When titanium atoms randomly occupying silicon lattice sites in TiSi (space group Pnma, no. 62) (12.0 per 100 lattice sites, i.e. 24% of the Si sublattice, ferromagnetic initialization, static lattice, directionally averaged) is calculated with PBEsol + Kubo-Greenwood (remark: may be somewhat high, as the method gives the perfect crystal a resistivity too; the host has few or slow carriers, so it may be off severalfold; the lattice partly rebuilt itself on relaxing; a cell changed shape, which a film might not allow; relaxed without spin), the residual resistivity ρ_↑ of the spin channel parallel to the initial magnetic moments is 360 μΩ cm and the spin-down residual resistivity (spin antiparallel to the initial moments) is 360 μΩ cm.
We ran PBEsol + Kubo-Greenwood on randomly placed interstitial O atoms in Ni3Al (space group Pm-3m) (5.8 per 100 lattice sites, begun with parallel moments, atoms at rest, averaged over directions) (remark: not checked against measurements; any ferromagnetism of this host is weak, and may not be real) and found that its residual resistivity ρ_↑ of the spin channel parallel to the initial magnetic moments is 320 μΩ cm and its spin-down residual resistivity (spin antiparallel to the initial moments) is 200 μΩ cm.